r2SCAN+rVV10 predicts that P6/mmm FeSn(0001) on F-43m AlSb(111)B (remark: this method failed a lab check: work of separation) has a separation work of 1.68 J m-2. r2SCAN with HSE06 band edges gives Ge (110) with an YSi overlayer a Schottky barrier to the conduction band of 0.436 eV and a Schottky barrier to the valence band of 0.217 eV.